anatase (TiO2), cobalt at the titanium position (CoTi), energetically preferred configuration in each charge state | HSE06 (remark: an unsure charge correction; the supercell may bias an open shell's anisotropy; not checked against measurements) | hydrostatic strain-induced shift in formation energy for charge state q = -2 at ΔV/V = +1.5%, with EF at the valence band maximum: -90 meV | formation energy at +2% (001) biaxial strain relative to the unstrained crystal, charge state -2, Fermi level at the valence band maximum: -359 meV | formation enthalpy change of the defect in charge state -2 with uniaxial loading along [100] to +1% strain, preferred orientation, Fermi energy at the valence-band edge: -67 meV